{"formula": "MoO2Cl2 adsorbed on fluorinated rutile TiO2(110), with 5.2 terminal F and 5.2 bridging F per nm²", "case": "coverage 0.87 per nm², intact", "xc": "r²SCAN+rVV10", "remark": "the surface is metastable, as it has a lower form", "shortest bond from adsorbate Mo to surface F [Å]": 2.14, "shortest bond from adsorbate O to surface Ti [Å]": 1.92, "largest change in Mo-O bond length on adsorption [Å]": 0.134, "largest change in Mo-Cl bond length on adsorption [Å]": 0.043}